NiCo3(110) (P4/mmm, #123) (5.2 Å film) was studied in vdW-DF-cx, where its DOS within ~0.2 eV of EF equals 1.502 states/eV per atom, its spin polarization P close to the Fermi level equals -81.78 % and its maximum local spin moment equals 1.820 μB.
The (100) surface of molybdenum diarsenide (MoAs2) (C2/m, #12) (15.8 Å film) was studied in DFT (r2SCAN), where its DOS within ~0.2 eV of EF equals 0.472 states/eV per atom.
Within rev-vdW-DF2, an ultrathin sheet of Cr2SbBr2I (Pmm2, #25) (1 layer) (remark: doubtful) is found to have a DOS within ~0.2 eV of EF of 0.586 states/eV per atom.
Within DFT (PBEsol), NiCo2Mo2 (I4/mmm, #139) is found to have a DOS within ~0.2 eV of EF of 1.113 states/eV per atom, a spin polarization P close to the Fermi level of -54.88 % and a maximum local spin moment of 1.088 μB.
Within DFT (LDA), the (10-10) surface of NbSiC2 (P63mc) (8.2 Å film) is found to have a DOS within ~0.2 eV of EF of 0.298 states/eV per atom.
Rh2WTi(110) (P4/mmm, #123) (9.8 Å film) was studied in rev-vdW-DF2, where its DOS within ~0.2 eV of EF equals 1.095 states/eV per atom.
Within DFT (PBE), Al3Ru2(001) (I4/mmm, #139) (21.4 Å film) (remark: doubtful) is found to have a DOS within ~0.2 eV of EF of 0.229 states/eV per atom.
A (100) film of WRuO4 (about 10 Å thick ({110} on the underlying tetragonal axes), with Se for the outermost O) was studied in r2SCAN+rVV10, where its DOS within ~0.2 eV of EF equals 0.273 states/eV per atom, its spin polarization P close to the Fermi level equals -28.15 % and its maximum local spin moment equals 0.537 μB.
Within DFT (PBEsol), Mo2WTa(110) (Fm-3m, #225) (4.5 Å film) is found to have a DOS within ~0.2 eV of EF of 0.906 states/eV per atom.
CuPt (P-6m2, #187) was studied in PW91 (remark: doubtful), where its DOS within ~0.2 eV of EF equals 0.427 states/eV per atom.
Within DFT (PBE), Pt2Nb(010) (Immm, #71) (9.9 Å film) is found to have a DOS within ~0.2 eV of EF of 0.825 states/eV per atom.
Within DFT (PBEsol), IrHfSi2(010) (Pmn21, #31) (11.5 Å film) is found to have a DOS within ~0.2 eV of EF of 0.403 states/eV per atom.
B19 IrMo(001) (Pmma, #51) (14.4 Å film) was studied in DFT (r2SCAN), where its DOS within ~0.2 eV of EF equals 0.824 states/eV per atom.
LiGe(110) (I41/a, #88) (10.5 Å film) was studied in DFT (PBE), where its DOS within ~0.2 eV of EF equals 0.275 states/eV per atom.
ThCr2Si2-type Pd2LaAs2(100) (6.4 Å film) was studied in RPBE (remark: doubtful), where its DOS within ~0.2 eV of EF equals 0.477 states/eV per atom.
Within rev-vdW-DF2, 1T-vanadium ditelluride (P-3m1, #164) is found to have a DOS within ~0.2 eV of EF of 0.741 states/eV per atom, an average band velocity magnitude at EF of 2.862 10⁵ m/s, a spin polarization P close to the Fermi level of 6.48 % and a maximum local spin moment of 0.788 μB.
A thin (110)-oriented layer of Ag2LiGe (about 9 Å thick) was studied in DFT (LDA), where its DOS within ~0.2 eV of EF equals 0.337 states/eV per atom.
The (111) surface of fluorite-type CoSi2 (Fm-3m) (12.4 Å film) was studied in DFT (PBEsol), where its DOS within ~0.2 eV of EF equals 0.531 states/eV per atom.
The (100) surface of WMo (Cmmm) (4.7 Å film) was studied in DFT (LDA), where its DOS within ~0.2 eV of EF equals 1.955 states/eV per atom.
Within PW91, the (100) surface of HfTiSi2 (Pmn21) (7.4 Å film) is found to have a DOS within ~0.2 eV of EF of 0.606 states/eV per atom.
Within DFT (PBEsol), the (100) surface of Fe2Co (Fmmm) (7.0 Å film) is found to have a DOS within ~0.2 eV of EF of 1.029 states/eV per atom, a spin polarization P close to the Fermi level of -62.63 % and a maximum local spin moment of 2.902 μB.
A (001) film of W (about 14 Å thick, with Nb for the outermost W) was studied in DFT (LDA), where its DOS within ~0.2 eV of EF equals 0.922 states/eV per atom.
MoZrN2(11-20) (P-6m2, #187) (9.0 Å film) was studied in DFT (PBE), where its DOS within ~0.2 eV of EF equals 0.675 states/eV per atom.
The (11-20) surface of CrNbC2 (P-6m2) (8.7 Å film) was studied in DFT (r2SCAN) (remark: doubtful), where its DOS within ~0.2 eV of EF equals 0.621 states/eV per atom.
A thin (010)-oriented layer of Al3Cu2 (about 9 Å thick ({331} on the underlying cubic axes)) was studied in DFT (PBEsol), where its DOS within ~0.2 eV of EF equals 0.364 states/eV per atom.
The (001) surface of MoAlB MAB phase (Cmcm) (10.8 Å film) was studied in r2SCAN+rVV10, where its DOS within ~0.2 eV of EF equals 0.383 states/eV per atom.
Ni3Sn4 (C2/m) was studied in DFT (r2SCAN), where its DOS within ~0.2 eV of EF equals 0.408 states/eV per atom.
Within rev-vdW-DF2, the (11-20) surface of ZrTaCN (P3m1) (9.4 Å film) is found to have a DOS within ~0.2 eV of EF of 0.434 states/eV per atom.
Within DFT (PBEsol), RuMnP2(100) (Pmn21, #31) (5.9 Å film) (remark: doubtful) is found to have a DOS within ~0.2 eV of EF of 1.195 states/eV per atom.
Ni2GeSi(100) (Pmn21, #31) (5.0 Å film) was studied in DFT (PBEsol), where its DOS within ~0.2 eV of EF equals 0.442 states/eV per atom.
GaIrLi2(110) (F-43m, #216) (10.5 Å film) was studied in DFT (PBEsol), where its DOS within ~0.2 eV of EF equals 0.327 states/eV per atom.
NbHfN2(010) (C2/m, #12) (7.7 Å film) was studied in PW91, where its DOS within ~0.2 eV of EF equals 0.609 states/eV per atom.